Calculated properties

- the reaction Ru(chd)* → Ru(cyclo[CH2CHCHCHCHCH])* + H* on Ru(10-15), chd: 1,3-cyclohexadiene: rev-vdW-DF2 (remark: this method missed its lab check) forward activation barrier from the adsorbed reactant 0.28 eV
- CH3C(O)2CC(C)O* dissociation into CH3C(O)O* and CC(C)O* on Mo(110): r²SCAN+rVV10//rev-vdW-DF2 (remark: the same calculation in rev-vdW-DF2 missed its lab check) forward activation barrier from the adsorbed reactant 0.57 eV